Within r2SCAN+rVV10, triclinic C₆H₆FeN₃O₂S in P1̄ is found to have a VB1–VB2 splitting of 0.12 eV.
Sr(NH3)2Cl2 in C2/m was studied in r2SCAN+rVV10, where its VB1–VB2 splitting equals 0.25 eV.